Q: What does GGA-PBE give for a neutral vacant oxygen site (site 1 of 2) in Li₂TaNbO₆ (lithium tantalum niobium oxide) (R3) (periodic cell with 40 atoms)?
A: The mean outward shift of the defect site's first shell of neighbours is 0.062 Å and the largest shift of a host atom is 0.147 Å.

Q: What does GGA-PBE give for a neutral P-on-B antisite (4-fold site) in B2NP (P3m1) (36-atom cell) (remark: doubtful: the result may have an error that comes from the set-up or the analysis)?
A: The mean outward shift of the defect site's first shell of neighbours is 0.217 Å.

Task: estimate the r2SCAN meta-GGA result for neutral antisite tin on the sulfur sublattice (next to 3 Sn) in HfSn₃S₈ (hafnium tin sulfide) (R3̄m) (periodic cell with 24 atoms).
Answer: mean outward shift of the defect site's first shell of neighbours 0.024 Å and largest shift of a host atom 0.471 Å

Q: What does GGA-PBEsol give for a neutral vacant yttrium site (site 1 of 2) in Y₂TaNbO₈ (yttrium tantalum niobium oxide) (P2) (periodic cell with 24 atoms)?
A: The mean outward shift of the defect site's first shell of neighbours is 0.164 Å and the largest shift of a host atom is 0.319 Å.

Q: What does rev-vdW-DF2 give for neutral antisite tellurium on the molybdenum sublattice in ordered W₀.₅Mo₀.₅Te₂ (P6̄m2) (periodic cell with 24 atoms)?
A: The mean outward shift of the defect site's first shell of neighbours is 0.288 Å and the largest shift of a host atom is 0.658 Å.

Task: estimate the GGA-PBEsol result for a neutral Pb vacancy (site 1 of 2) in PbSiC2 (P3m1) (32-atom cell).
Answer: mean outward shift of the defect site's first shell of neighbours -1.414 Å and largest shift of a host atom 2.665 Å

Task: estimate the r2SCAN meta-GGA result for a neutral vacant oxygen site (next to 1 Ge, 1 Si and 1 Sn) in Ge2 O8 Si1 Sn1 (Cmmm) (periodic cell with 24 atoms).
Answer: mean outward shift of the defect site's first shell of neighbours -0.064 Å and largest shift of a host atom 0.468 Å

Q: What does r2SCAN meta-GGA give for a neutral vacant niobium site in NbVC (niobium vanadium carbide) (P3m1) (periodic cell with 27 atoms)?
A: The mean outward shift of the defect site's first shell of neighbours is 0.075 Å and the largest shift of a host atom is 0.077 Å.

Task: estimate the DFT-LDA result for a neutral vacant tin site in rock-salt tin telluride (Fm3̄m) (periodic cell with 32 atoms).
Answer: mean outward shift of the defect site's first shell of neighbours 0.006 Å and largest shift of a host atom 0.043 Å

Q: What does GGA-PBEsol give for neutral antisite mercury on the cadmium sublattice in Cd1 Hg1 S1 Se1 (R3m) (periodic cell with 28 atoms)?
A: The mean outward shift of the defect site's first shell of neighbours is 0.018 Å and the largest shift of a host atom is 0.019 Å.

Task: estimate the GGA-PBE result for a neutral vacant silicon site (next to 6 Ni and 2 Si) in ordered NiGe₀.₂₅Si₀.₇₅ (Pm) (periodic cell with 32 atoms).
Answer: mean outward shift of the defect site's first shell of neighbours 0.026 Å and largest shift of a host atom 0.134 Å

Task: estimate the GGA-PBE result for neutral antisite tin on the molybdenum sublattice in Ti-Mo-Al-Sn compound Ti₄Mo₂AlSn (R3̄m) (periodic cell with 32 atoms).
Answer: mean outward shift of the defect site's first shell of neighbours 0.063 Å and largest shift of a host atom 0.113 Å

Q: What does GGA-PBE give for a neutral C vacancy (site 2 of 5) in Sn2Si4C5Ge (P3m1) (36-atom cell)?
A: The mean outward shift of the defect site's first shell of neighbours is -0.219 Å and the largest shift of a host atom is 1.271 Å.

Task: estimate the GGA-PBE result for a neutral Ga vacancy in InGa2Sb3 (Cm) (30-atom cell).
Answer: mean outward shift of the defect site's first shell of neighbours -0.319 Å and largest shift of a host atom 0.346 Å

Task: estimate the GGA-PBE result for a neutral Co vacancy in ZnCo2S4 (Fd-3m) (28-atom cell).
Answer: mean outward shift of the defect site's first shell of neighbours 0.071 Å and largest shift of a host atom 0.144 Å

Q: What does PBE+D3(BJ) give for neutral antisite molybdenum on the vanadium sublattice in Mo1 S2 Se2 V1 (P6̄m2) (periodic cell with 24 atoms)?
A: The mean outward shift of the defect site's first shell of neighbours is 0.037 Å and the largest shift of a host atom is 0.039 Å.

Q: What does GGA-PBEsol give for a neutral vacant boron site (site 1 of 3) in B1 La1 N2 (P1̄) (periodic cell with 24 atoms)?
A: The mean outward shift of the defect site's first shell of neighbours is -0.126 Å and the largest shift of a host atom is 0.698 Å.

Q: What does r2SCAN meta-GGA give for a neutral vacant nitrogen site in C1 Hf1 N1 Zr1 (P4/mmm) (periodic cell with 32 atoms)?
A: The mean outward shift of the defect site's first shell of neighbours is 0.082 Å and the largest shift of a host atom is 0.091 Å.

Task: estimate the r²SCAN+D3(BJ) result for neutral antisite tungsten on the molybdenum sublattice (site 2 of 3) in ordered W₀.₂₅Mo₀.₇₅S₂ (Pmm2) (periodic cell with 24 atoms).
Answer: mean outward shift of the defect site's first shell of neighbours -0.001 Å and largest shift of a host atom 0.006 Å

Q: What does r2SCAN meta-GGA give for a neutral In vacancy (site 3 of 3) in In3GaAl2N6 (P1) (24-atom cell)?
A: The mean outward shift of the defect site's first shell of neighbours is 0.122 Å and the largest shift of a host atom is 0.189 Å.

Task: estimate the GGA-PBEsol result for a neutral In-on-Ga antisite (site 1 of 2) in InGa2AlO6 (R3) (40-atom cell).
Answer: mean outward shift of the defect site's first shell of neighbours 0.117 Å and largest shift of a host atom 0.158 Å

Task: estimate the GGA-PBEsol result for a neutral vacant hafnium site in C1 Hf1 N1 Ti1 (R3m) (periodic cell with 28 atoms).
Answer: mean outward shift of the defect site's first shell of neighbours 0.081 Å and largest shift of a host atom 0.100 Å

Q: What does GGA-PBE give for a neutral vacant tellurium site in Mg1 Se1 Sr1 Te1 (R3m) (periodic cell with 28 atoms)?
A: The mean outward shift of the defect site's first shell of neighbours is -0.283 Å and the largest shift of a host atom is 0.602 Å.

Task: estimate the GGA-PBE result for a neutral Mg vacancy in MgCu2 (Fd-3m) (24-atom cell).
Answer: mean outward shift of the defect site's first shell of neighbours -0.016 Å and largest shift of a host atom 0.214 Å